Simulation summary

O vacancy with added H and F near the interface of monoclinic HfO2(001) on amorphous SiO2, interface 1, 0.7 Å deep in the monoclinic HfO$_{2}$ | TASK (remark: one site in one model; the same calculation in HSE06 missed its lab check) | thermodynamic transition level ε(+2/0) referenced to the valence band maximum of monoclinic HfO$_{2}$ 2.92 eV